First-principles data

Compound & Space group & Method & Calculated E$_{g}$ [eV] \\
\hline
AuCaH$_{3}$ & R3m & HSE & 1.02 \\
LiNbO3-type ZnGeO3 & R3c & PBE0 & 4.41 \\